{"formula": "ThSi2-type yttrium disilicide", "case": "+3% biaxial strain in the (110) plane, other dimensions held", "xc": "optB88-vdW", "density of electronic states g(E) within roughly 0.2 eV on either side of the Fermi level [states/eV per atom]": 0.359, "strain-induced change in total energy [meV/atom]": 19.71, "average in-plane stress (σxx + σyy)/2 (tensile > 0) [GPa]": 5.061}
{"formula": "tetragonal Re3Nb", "sg": "P42/mmc", "xc": "DFT-PBEsol", "ΔHf [eV per atom]": -0.01}
{"formula": "tetragonal PtCaGeH", "sg": "P4/nmm", "xc": "DFT-r2SCAN", "ΔHf [eV per atom]": -0.72}
{"formula": "tetragonal IrCa2H5", "sg": "I4mm", "xc": "vdW-DF-C09", "volume per atom [Å³ per atom]": 11.4}